Calculated properties

## post-reaction complex of the ligand exchange RhCl3 + Ga(CH3)3 → Rh(CH3)Cl2 + Ga(CH3)2Cl in the gas phase, singlet
PBE0-D3(BJ)//ωB97X-D3(BJ) results
remark: not checked against measurements; a ground state's spin is unsure
enthalpy at 298 K with respect to the infinitely separated reactants: -302.9 kJ/mol

## the product complex of the gas-phase protolysis RuCp2 + HBr → RuCpBr + CpH, singlet
PW6B95-D3(BJ)//ωB97X-D3(BJ) results
remark: not checked against measurements
enthalpy at 298 K with respect to the infinitely separated reactants: 32.0 kJ/mol

## an intermediate of the gas-phase oxidative addition Mo(CH2CHCHCH2)2 + H2 → MoH2(CH2CHCHCH2)2, triplet, with both the old and the new bonds
PBE0-D3(BJ)//ωB97X-D3(BJ) results
remark: not checked against measurements
enthalpy at 298 K with respect to the infinitely separated reactants: -8.3 kJ/mol

## prereaction complex for the ligand exchange NbI5(g) + SiH(CH3)3(g) → NbHI4(g) + SiI(CH3)3(g), singlet
r2SCAN-D4//ωB97X-D3(BJ) results
remark: not checked against measurements
enthalpy at 298 K with respect to the infinitely separated reactants: -40.1 kJ/mol

## the reactant complex of the gas-phase abstraction Ir(acac)(cod) + CH3 → Ir(CH3C(O)CHC(CH2)O)(cod) + CH4, doublet; acac: acetylacetonate, cod: 1,5-cyclooctadiene
r2SCAN-D4//ωB97X-D3(BJ) results
remark: not checked against measurements
enthalpy at 298 K with respect to the infinitely separated reactants: -70.9 kJ/mol

## post-reaction complex of the ligand exchange NbH3Cl2 + SiH4 → NbH4Cl + SiH3Cl in the gas phase, singlet
r2SCAN-D4//ωB97X-D3(BJ) results
remark: not checked against measurements
enthalpy at 298 K with respect to the infinitely separated reactants: 37.7 kJ/mol

## post-reaction complex of the ligand exchange TiF4 + GeH4 → TiHF3 + GeH3F in the gas phase, singlet
r2SCAN-D4//ωB97X-D3(BJ) results
remark: not checked against measurements
enthalpy at 298 K with respect to the infinitely separated reactants: 115.0 kJ/mol

## reactant adduct in the vapor-phase protolysis step Ta(CH3O)3(NH2)2 + NH3 → Ta(CH3O)2(NH2)3 + CH3OH, singlet
PBE0-D3(BJ)//ωB97X-D3(BJ) results
remark: not checked against measurements
enthalpy at 298 K with respect to the infinitely separated reactants: -36.3 kJ/mol

## reactant complex of the gas-phase protolysis Sc(Me-amd)Cp2 + N2H4 → Sc(NH2NH)Cp2 + HMe-amd, singlet; HMe-amd: N,N'-dimethylacetamidine, Me-amd: N,N'-dimethylacetamidinate
ωB97M-V//ωB97X-D3(BJ) results
remark: not checked against measurements
enthalpy at 298 K with respect to the infinitely separated reactants: -41.0 kJ/mol

## reactant adduct in the vapor-phase protolysis step Al(C2H5)2(OH) + H2O → Al(C2H5)(OH)2 + C2H6, singlet
PW6B95-D3(BJ)//ωB97X-D3(BJ) results
remark: not checked against measurements
enthalpy at 298 K with respect to the infinitely separated reactants: -70.8 kJ/mol

## post-reaction complex of the ligand exchange Ti(CH3)3F + Al(CH3)3 → Ti(CH3)4 + Al(CH3)2F in the gas phase, singlet
PBE0-D3(BJ)//ωB97X-D3(BJ) results
remark: not checked against measurements
enthalpy at 298 K with respect to the infinitely separated reactants: -56.2 kJ/mol

## reactant complex of the gas-phase oxidative addition Ir(MeCp) + HBr → IrH(MeCp)Br, triplet
ωB97M-V//ωB97X-D3(BJ) results
remark: not checked against measurements; strong spin-orbit coupling is left out
enthalpy at 298 K with respect to the infinitely separated reactants: -95.7 kJ/mol

## reactant adduct in the vapor-phase protolysis step B(CH3)3 + CH3CH2OH → B(CH3)2(OCH2CH3) + CH4, singlet
ωB97M-V//ωB97X-D3(BJ) results
remark: not checked against measurements
enthalpy at 298 K with respect to the infinitely separated reactants: -23.5 kJ/mol

## reactant adduct in the vapor-phase protolysis step Al(CH3)2Cl + CH3CH2OH → Al(CH3CH2O)(CH3)2 + HCl, singlet
PBE0-D3(BJ)//ωB97X-D3(BJ) results
remark: not checked against measurements
enthalpy at 298 K with respect to the infinitely separated reactants: -97.2 kJ/mol

## the reactant complex of the gas-phase ligand exchange WH(O)F3 + BH3 → WH2(O)F2 + BH2F, singlet
ωB97M-V//ωB97X-D3(BJ) results
remark: not checked against measurements
enthalpy at 298 K with respect to the infinitely separated reactants: -88.9 kJ/mol

## pre-reactive complex of the gas-phase protonolysis reaction NiCl2 + HN(CH3)2 -> Ni(N(CH3)2)Cl + HCl, triplet
PBE0-D3(BJ)//ωB97X-D3(BJ) results
remark: not checked against measurements
enthalpy at 298 K with respect to the infinitely separated reactants: -143.4 kJ/mol

## reactant complex of the gas-phase abstraction Co(tmeda)Cl2 + Cl → Co(CH3N(CH2)CH2CH2N(CH3)CH3)Cl2 + HCl, triplet; tmeda: tetramethylethylenediamine
ωB97M-V//ωB97X-D3(BJ) results
remark: not checked against measurements
enthalpy at 298 K with respect to the infinitely separated reactants: -91.2 kJ/mol

## post-reaction complex of the ligand exchange GaF3 + SiH2I2 → GaF2I + SiH2FI in the gas phase, singlet
PBE0-D3(BJ)//ωB97X-D3(BJ) results
remark: not checked against measurements
enthalpy at 298 K with respect to the infinitely separated reactants: -153.6 kJ/mol

## prereaction complex for the ligand exchange InHF2(g) + BH3(g) → InH2F(g) + BH2F(g), singlet
r2SCAN-D4//ωB97X-D3(BJ) results
remark: not checked against measurements
enthalpy at 298 K with respect to the infinitely separated reactants: -100.4 kJ/mol

## the reactant complex of the gas-phase ligand exchange Ga(C2H5)2(CH3) + Al(CH3)3 → Ga(C2H5)(CH3)2 + Al(C2H5)(CH3)2, singlet
PW6B95-D3(BJ)//ωB97X-D3(BJ) results
remark: not checked against measurements
enthalpy at 298 K with respect to the infinitely separated reactants: -65.8 kJ/mol

## product complex of the gas-phase ligand exchange Cu(iPr-amd) + Al(C2H5)3 → Cu(C2H5) + Al(iPr-amd)(C2H5)2, singlet; iPr-amd: N,N'-diisopropylacetamidinate
r2SCAN-D4//ωB97X-D3(BJ) results
remark: not checked against measurements
enthalpy at 298 K with respect to the infinitely separated reactants: -263.2 kJ/mol

## post-reaction complex of the ligand exchange RhCl(CO)2 + BBr3 → RhBr(CO)2 + BBr2Cl in the gas phase, singlet
PW6B95-D3(BJ)//ωB97X-D3(BJ) results
remark: not checked against measurements
enthalpy at 298 K with respect to the infinitely separated reactants: -132.0 kJ/mol

## intermediate in the gas-phase ligand-exchange reaction VOCl3 + AlH(CH3)2 → VH(O)Cl2 + Al(CH3)2Cl, singlet, with both the old and the new bonds, off the path
ωB97M-V//ωB97X-D3(BJ) results
remark: not checked against measurements
enthalpy at 298 K with respect to the infinitely separated reactants: -102.4 kJ/mol

## an intermediate of the gas-phase ligand exchange Mo((CH3)3CN)2(N(CH3)2)2 + AlH(CH3)2 → MoH((CH3)3CN)2(N(CH3)2) + Al(N(CH3)2)(CH3)2, singlet, with both the old and the new bonds
ωB97M-V//ωB97X-D3(BJ) results
remark: not checked against measurements
enthalpy at 298 K with respect to the infinitely separated reactants: -140.9 kJ/mol

## gas-phase complex formed between InF3 and CH3CH(CH3)OH before protolysis releases HF and leaves In(CH3CH(CH3)O)F2, singlet
r2SCAN-D4//ωB97X-D3(BJ) results
remark: not checked against measurements
enthalpy at 298 K with respect to the infinitely separated reactants: -123.5 kJ/mol

## reactant adduct in the vapor-phase protolysis step Al(C2H5)(OH)2 + H2O → Al(OH)3 + C2H6, singlet
PBE0-D3(BJ)//ωB97X-D3(BJ) results
remark: not checked against measurements
enthalpy at 298 K with respect to the infinitely separated reactants: -77.6 kJ/mol

## the reactant complex of the gas-phase ligand exchange RhCl3 + GeH4 → RhHCl2 + GeH3Cl, singlet
PW6B95-D3(BJ)//ωB97X-D3(BJ) results
remark: not checked against measurements; a ground state's spin is unsure
enthalpy at 298 K with respect to the infinitely separated reactants: -57.8 kJ/mol

## Ru(CO)3···SiHCl3 precursor complex on the gas-phase oxidative-addition pathway to RuH(SiCl3)(CO)3, singlet
ωB97M-V//ωB97X-D3(BJ) (ωB97X-V for some structures) results
remark: not checked against measurements
enthalpy at 298 K with respect to the infinitely separated reactants: -72.2 kJ/mol

## an intermediate of the gas-phase ligand exchange WH3(O)Cl + BH3 → WH4(O) + BH2Cl, singlet, with both the old and the new bonds
r2SCAN-D4//ωB97X-D3(BJ) results
remark: not checked against measurements
enthalpy at 298 K with respect to the infinitely separated reactants: -104.3 kJ/mol

## the product complex of the gas-phase ligand exchange Hf(N(CH3)2)4 + SiH(CH3)3 → HfH(N(CH3)2)3 + Si(CH3)3(N(CH3)2), singlet
PBE0-D3(BJ)//ωB97X-D3(BJ) results
remark: not checked against measurements
enthalpy at 298 K with respect to the infinitely separated reactants: 2.0 kJ/mol

## reactant complex of the gas-phase abstraction Co(acac)2 + O → Co(CH3C(O)CHC(CH2)O)(acac) + OH, sextet; acac: acetylacetonate
r2SCAN-D4//ωB97X-D3(BJ) results
remark: not checked against measurements
enthalpy at 298 K with respect to the infinitely separated reactants: -204.4 kJ/mol

## complex of Ga(CH3)3 with atomic fluorine that precedes the gas-phase abstraction yielding Ga(CH2)(CH3)2 and HF, doublet
PBE0-D3(BJ)//ωB97X-D3(BJ) results
remark: not checked against measurements
enthalpy at 298 K with respect to the infinitely separated reactants: -269.3 kJ/mol